Calculated properties

HCHO(ads) on Ir(111) by RPBE//rev-vdW-DF2 (remark: the same calculation in rev-vdW-DF2 missed its lab check; some starts fell apart, so it may be short-lived) => adsorption energy E<sub>ads</sub> (negative = bound) -0.27 eV, energy of formation from CH<sub>4</sub>(g), H<sub>2</sub>O(g) and H<sub>2</sub>(g) 2.10 eV